Calculated properties

crystal; system; method; remark; result
polar orthorhombic (Pca21) HfO2 with Al on 3.12% of the cation sites and H on 1.56% of the anion sites; stress-free, one quasi-random Hf31AlO63H cell; r2SCAN; not checked against measurements; "cell length a 5.246 Å; b-axis length 5.016 Å; lattice constant c 5.042 Å"
gaseous Sr(C5Me5); name: (pentamethylcyclopentadienyl)strontium; binary-encounter-Bethe (BEB) theory on Hartree-Fock orbitals with an ωB97M-V threshold; this method missed its lab check; total electron ionization (EI) cross-section maximum 29.4 Å²